We ran r²SCAN on a (110)-oriented surface of fct CoPt (5.7 Å thick layer) and found that its DOS within ~0.2 eV of EF is 0.949 states/eV per atom, its electron spin polarization in an energy window around EF is -71.66 % and its highest spin moment of any atom is 2.285 μ_B.